Calculated properties

With SOGGA, we obtain for BaTl<sub>2</sub>Se<sub>2</sub>O<sub>8</sub> (R-3m, rhombohedral) (remark: doubtful) an orientationally averaged effective hole mass (harmonic average) of 2.740 m_0.
Calculations on MgHfN<sub>2</sub> (P3m1, trigonal) (-1.5% equibiaxial strain in (11-20)) with HSE06+BSE yield a binding energy of the lowest Q = 0 exciton of 0.458 eV, a photon energy of the first optically allowed exciton resonance of 3.921 eV and a n<sub>BSE</sub>(589 nm) of 2.732.